Calculated properties

We ran HSE06 on H_i in MoO3 [P63/m] and found that its transition level ε(+/0) measured from the VBM is 3.15 eV and its transition level ε(+/0) measured down from the CBM is 1.17 eV.